Calculated properties

We ran DFT-PBEsol on Fe1 Hf2 In1 (P4/mmm) (remark: doubtful) and found that its ⟨vF⟩ is 2.271 10⁵ m/s. We ran TM on Li1 Pt2 Zr1 (P4/mmm) (lattice parameters set to LiNbPt₂ values) (remark: doubtful) and found that its ⟨vF⟩ is 5.808 10⁵ m/s. We ran v2-sregTM on Co1 Ni2 Pt1 (P4/mmm) (remark: doubtful) and found that its ⟨vF⟩ is 3.008 10⁵ m/s. When Ag1 In2 Zn1 (R3̄m) ((0001) in-plane biaxial strain of +2.4%, no out-of-plane cell relaxation) is calculated with DFT-r2SCAN (remark: doubtful), the ⟨vF⟩ is 9.644 10⁵ m/s.